{"formula": "monoclinic Nb3CS3", "sg": "No. 11", "xc": "r²SCAN", "formation energy [eV per atom]": -1.1}
{"formula": "trigonal KPbCrF6", "sg": "No. 163", "xc": "r²SCAN+U shifted to the HSE06 gap", "refractive index at 589 nm (across c)": 1.61, "refractive index at 589 nm (along c)": 1.59}
{"formula": "monoclinic Cs3PmAc2Se6", "sg": "No. 12", "xc": "r²SCAN+rVV10", "electron effective mass [electron masses]": 0.52}
{"formula": "orthorhombic CaSn4Se5", "sg": "No. 71", "xc": "r²SCAN+rVV10", "gap slope with pressure [meV/GPa]": -56.4, "theoretical gap slope with log volume [eV]": 3.10, "theoretical least direct gap slope with log volume [eV]": 2.60, "hydrostatic bulk modulus [GPa]": 54.9}